Calculated properties

Task: estimate the DFT (r2SCAN) result for Nb₂V₃Mo in R-3m.
Answer: unscreened free-electron (Drude) plasma energy 3.32 eV, minimum Drude plasma frequency over polarization directions 3.02 eV, position of the lowest plasmon resonance 10.28 eV, absorptance averaged over the solar spectrum in the opaque limit 38 %, visible light transmittance of a 10 nm film 11 % and hyperbolic bandwidth 0.00 eV

Q: What does DFT (r2SCAN) give for Zn2Ga8Sn in Cmmm?
A: The unscreened free-electron (Drude) plasma energy is 6.19 eV, the minimum Drude plasma frequency over polarization directions is 5.90 eV, the position of the lowest plasmon resonance is 13.34 eV, the negative of the ratio of the real to the imaginary part of the permittivity at 633 nm is 0.99, the absorptance averaged over the solar spectrum in the opaque limit is 21 % and the visible light transmittance of a 10 nm film is 13 %.

Task: estimate the DFT (r2SCAN) result for ZrPdZn₂ in P2₁/m.
Answer: unscreened free-electron (Drude) plasma energy 3.90 eV, minimum Drude plasma frequency over polarization directions 3.71 eV, position of the lowest plasmon resonance 13.83 eV, negative of the ratio of the real to the imaginary part of the permittivity at 633 nm 0.05, absorptance averaged over the solar spectrum in the opaque limit 39 % and visible light transmittance of a 10 nm film 24 %

Task: estimate the DFT (r2SCAN) result for Mg₄In₅ in I4/mmm.
Answer: unscreened free-electron (Drude) plasma energy 7.23 eV, position of the lowest plasmon resonance 11.35 eV, negative of the ratio of the real to the imaginary part of the permittivity at 633 nm 2.4, absorptance averaged over the solar spectrum in the opaque limit 11 %, visible light transmittance of a 10 nm film 15 % and hyperbolic bandwidth 0.00 eV